DFT results

When an ordered monolayer of the thiol C6H6S (R-SH → RS* + H*, R = phenyl, H* on a surface anion) on bare Ga2O3(010) in its β phase (areal density 4.37 nm⁻², 3-molecule supercell) is calculated with rev-vdW-DF2, the number of adsorbate–surface bonds averaged over the molecules is 1.33 per molecule and the average S(molecule)–Ga(surface) bond distance is 2.34 Å.
When an ordered monolayer of the sulfonic acid C6H6O3S (R-SO3H → RSO3* + ½ H2, R = phenyl) on Cu(100) (clean surface) (areal density 4.51 nm⁻², 2-molecule supercell) is calculated with rev-vdW-DF2, the number of adsorbate–surface bonds averaged over the molecules is 3 per molecule and the average O(molecule)–Cu(surface) bond distance is 2.13 Å.
When an ordered monolayer of the sulfonic acid C6H6O3S (R-SO3H → RSO3* + ½ H2, R = phenyl) on Rh(111) (clean surface) (areal density 4.6 nm⁻², 2-molecule supercell) is calculated with rev-vdW-DF2, the number of adsorbate–surface bonds averaged over the molecules is 3 per molecule and the average O(molecule)–Rh(surface) bond distance is 2.20 Å.
When an ordered monolayer of the carboxylic acid C8H8O2 (R-COOH → RCOO* + H*, R = benzyl, H* on a surface anion) on bare wurtzite ZnO(10-10) (3.98 molecules per nm², 2 per cell) is calculated with rev-vdW-DF2, the number of adsorbate–surface bonds averaged over the molecules is 1.5 per molecule and the average O(molecule)–Zn(surface) bond distance is 1.97 Å.
When an ordered monolayer of the carboxylic acid C7H6O2 (R-COOH → RCOO* + H*, R = phenyl, H* on a surface anion) on clean rutile SnO2 (110) surface (areal density 2.33 nm⁻², 1-molecule supercell) is calculated with rev-vdW-DF2 (remark: sensitive to the slab's thickness), the number of adsorbate–surface bonds averaged over the molecules is 2 per molecule and the average O(molecule)–Sn(surface) bond distance is 2.17 Å.
We ran rev-vdW-DF2 on an ordered monolayer of the phosphonic acid C6H2F5O3P (R-PO(OH)2 → RPO3H* + ½ H2, R = pentafluorophenyl) on bare Al(111) (3.63 molecules per nm², 2 per cell) and found that its number of adsorbate–surface bonds averaged over the molecules is 2 per molecule and its average O(molecule)–Al(surface) bond distance is 1.94 Å.
We ran rev-vdW-DF2 on an ordered monolayer of the thiol C12H10S (R-SH → RS* + ½ H2, R = biphenyl-4-yl) on bare Ir(111) (5.24 molecules per nm², 2 per cell) and found that its number of adsorbate–surface bonds averaged over the molecules is 3 per molecule and its average S(molecule)–Ir(surface) bond distance is 2.34 Å.